r2SCAN predicts that a neutral Zr vacancy in a sheet of HfZrS3Te (36-atom cell) has a height between the outermost atoms of 3.648 Å, a mean outward shift of the defect site's first shell of neighbours of 0.151 Å and a largest shift of a host atom of 0.457 Å.

rev-vdW-DF2 gives the neutral point defect V_Ge in a sheet of GeSb2S4 (28-atom host supercell) a height between the outermost atoms of 10.12 Å, a mean outward shift of the defect site's first shell of neighbours of -0.102 Å and a largest shift of a host atom of 1.005 Å.

PBEsol predicts that the point defect S_Cl in a sheet of VOCl (S doping level: 25%) has a height between the outermost atoms of 5.114 Å, a mean distance from the doped site to its 2 nearest neighbours of 2.201 Å and a change in area per atom of -2.782 %.

PBEsol gives the point defect Re_Mo in a sheet of MoS2 (Re doping level: 8.33%) a height between the outermost atoms of 3.107 Å, a mean distance from the doped site to its 6 nearest neighbours of 2.369 Å and a change in area per atom of 0.819 %.

PBEsol gives a neutral W-on-S antisite in a sheet of WSSe (36-atom cell) a height between the outermost atoms of 3.582 Å, a mean outward shift of the defect site's first shell of neighbours of 0.009 Å and a largest shift of a host atom of 0.094 Å.

LDA predicts that the neutral point defect Se_S (next to 2 Bi and 4 Sc) in a sheet of BiScSSeTe (20-atom host supercell) has a height between the outermost atoms of 6.736 Å, a mean outward shift of the defect site's first shell of neighbours of 0.051 Å and a largest shift of a host atom of 0.086 Å.

PBEsol predicts that the neutral point defect V_Ge (next to 2 S and 3 Se) in a sheet of ordered GeS0.25Se0.75 (32-atom host supercell) has a height between the outermost atoms of 2.953 Å, a mean outward shift of the defect site's first shell of neighbours of 0.073 Å and a largest shift of a host atom of 0.317 Å.

r2SCAN predicts that a neutral S vacancy (site 1 of 3) in a sheet of Hf2S3Se (36-atom cell) has a height between the outermost atoms of 3.257 Å, a mean outward shift of the defect site's first shell of neighbours of 0.398 Å and a largest shift of a host atom of 0.402 Å.

PBEsol predicts that a neutral Ge vacancy in a sheet of GeH (36-atom cell) has a height between the outermost atoms of 4.415 Å, a mean outward shift of the defect site's first shell of neighbours of -2.535 Å and a largest shift of a host atom of 2.750 Å.

r2SCAN predicts that the point defect Ge_Ga in a sheet of ordered In0.5Ga0.5S (Ge doping level: 25%) has a height between the outermost atoms of 4.901 Å, a mean distance from the doped site to its 4 nearest neighbours of 2.528 Å and a change in area per atom of 2.276 %.

PBE predicts that the neutral point defect Sb_Se (site 2 of 2) in a sheet of BiSb3Te4Se2 (20-atom host supercell) has a height between the outermost atoms of 7.640 Å, a mean outward shift of the defect site's first shell of neighbours of -0.017 Å and a largest shift of a host atom of 0.134 Å.

PBEsol gives a (111) slab of Au (approximately 12 Å thick, with Ag on the outermost Au sites) (remark: doubtful) a height between the outermost atoms of 9.386 Å.